Simulation summary

With r2SCAN+rVV10, we obtain for I_Cl in a sheet of TlOCl (substituted fraction x = 1/8) a substitution energy of 0.42 eV. With r2SCAN+rVV10, we obtain for Pb substituting for Al in Ti2Pd9Al (P4/mmm) (1 in 4) (remark: doubtful: it includes the strain energy of another functional's geometry) a substitution energy of 1.33 eV. With r2SCAN+SOC, we obtain for Bi substituting for Sb in Sc6SbS4 (P21/m) (1 in 4) (remark: doubtful: it includes the strain energy of another functional's geometry) a substitution energy of 0.77 eV. With PBEsol+SOC, we obtain for Lu_U in ZnNi4U (#216) (substituted fraction x = 1/4) a substitution energy of -0.87 eV. With hybrid DFT (HSE06), we obtain for Fe_Ti in L12 Pt3Ti (substituted fraction x = 1/8) (remark: doubtful) a substitution energy of 1.72 eV. Calculations on P substituting for O (site 1 of 4) in BaH2Cu3V2O10 (C2/m) (1 in 20) with DFT (r2SCAN) (remark: not the ground state) yield a substitution energy of 4.24 eV. With DFT (r2SCAN), we obtain for As substituting for Sb in YbCuSb (Cmc21) (1 in 8) (remark: doubtful: it includes the strain energy of another functional's geometry) a substitution energy of -0.41 eV. Calculations on Ga_Zn (site 1 of 2) in monoclinic ZnAs2 (substituted fraction x = 1/16) with DFT (r2SCAN) (remark: doubtful) yield a substitution energy of 0.46 eV. With r2SCAN+D3(BJ)-ATM, we obtain for Cl_S in SnZnCu2SSe3 (#1) (substituted fraction x = 1/4) a substitution energy of 0.51 eV. With PET-OMAD-S (machine-learned potential), we obtain for Ge substituting for Ga in YPdGa2 (Cmcm) (1 in 16) a substitution energy of -0.07 eV. With hybrid DFT (HSE06), we obtain for Li_Mn in AlB2-type MnB2 (#191) (substituted fraction x = 1/8) (remark: not the ground state; doubtful: it includes the strain energy of another functional's geometry) a substitution energy of 0.36 eV. With r2SCAN+D4, we obtain for Br_S (site 3 of 3) in hexagonal Ga2S3 (#169) (substituted fraction x = 1/18) a substitution energy of 1.31 eV. With hybrid DFT (HSE06), we obtain for W_Cr (site 3 of 3) in Cr5Ba5O14 (#164) (substituted fraction x = 1/5) (remark: not the ground state; doubtful: it includes the strain energy of another functional's geometry) a substitution energy of -0.06 eV. With PBEsol+D3(BJ), we obtain for Se_S in a sheet of BiInS (substituted fraction x = 1/12) (remark: doubtful: it includes the strain energy of another functional's geometry) a substitution energy of 0.34 eV. Calculations on Pd substituting for Ir in IrO2 (Pa-3) (1 in 16) with DFT (r2SCAN) yield a substitution energy of 1.15 eV. Calculations on Zr_V in IrMoV2 (#225) (substituted fraction x = 1/16) with DFT (r2SCAN) yield a substitution energy of 0.29 eV.